Simulation summary

AlMe2Cl adsorbed on α-cristobalite SiO2(101) with 4.9 Si-H per nm², coverage 0.61 per nm², intact / r2SCAN+rVV10 / length of the shortest adsorbate-to-surface Al-O bond 2.12 Å / largest-magnitude change in Al-Cl bond length on adsorption (signed) 0.038 Å / largest-magnitude change in Al-C bond length on adsorption (signed) 0.019 Å